Simulation summary

BeTe (110)/ZnSiAs2 (110) stack by r2SCAN+rVV10 (remark: not checked against measurements) → valence band offset (BeTe relative to ZnSiAs2) -0.06 eV, conduction band offset (BeTe relative to ZnSiAs2) 0.64 eV
RhO2 on F-terminated diamond(111) by r2SCAN with HSE06 band edges (remark: this method failed its lab check) → Schottky barrier height for electrons 3.27 eV, Schottky barrier height for holes 2.03 eV
crystalline TaTi/amorphous HfO2 gate stack, interfacial oxygen 7 nm⁻² by r²SCAN (remark: a learned potential made the glass; this method failed its lab check) → effective work function 3.527 eV
LaN (100) on cubic HfO2 (110) by r2SCAN+rVV10 → work of separation per unit area 1.37 J/m², shortest interatomic distance across the interface 2.08 Å, interface dipole potential step ΔV -0.46 eV
Mo/amorphous Al2O3 gate stack by r²SCAN (remark: a learned potential made the glass) → work function Φ of the detached electrode 4.063 eV, ideal work of separation with unrelaxed surfaces 2.121 J/m²
film of Pd (001) on orthorhombic perovskite-structured NaTaO3 (001) by r2SCAN+rVV10 with HSE06 band edges → Schottky barrier height for electrons 0.90 eV
crystalline MoZrN2/amorphous ZrO2 gate stack, interfacial oxygen 7 nm⁻² by r2SCAN with HSE06 band edges (remark: a learned potential made the glass; doubtful) → Schottky barrier height for holes 3.117 eV
film of Sr (111) on C-terminated tungsten carbide-structured MoC (0001) by r2SCAN+rVV10 → interface separation energy 3.32 J/m², interfacial work of adhesion (bounded above by 2γ of the metal) 0.86 J/m², wetting angle θ 0 degrees, equilibrium interface separation deq 1.77 Å
monolayer PtS2 stacked on monolayer PtSe2 by HSE06 with r2SCAN's spin-orbit shift → calculated band gap Eg of PtSe2 1.741 eV, calculated band gap Eg of PtS2 2.621 eV
P-4m2 InGaSb2(100) [zincblende (110)] on P-4m2 CdZnTe2(100) [zincblende (110)] by r2SCAN+rVV10 (remark: not checked against measurements) → valence band offset (InGaSb2 relative to CdZnTe2) 0.68 eV, conduction band offset (InGaSb2 relative to CdZnTe2) -0.58 eV
TaPd3 on 4H-SiC(000-1) by r2SCAN with HSE06 band edges (remark: this method failed its lab check) → Schottky barrier height for electrons 1.20 eV, Schottky barrier height for holes 1.94 eV
Cu (100) contact to Cu2ZnGeS4 (001) by r2SCAN+rVV10 with HSE06 band edges (remark: this method failed a lab check: a barrier's change between two metals on one substrate) → Schottky barrier height for electrons 0.49 eV, Schottky barrier height for holes 1.18 eV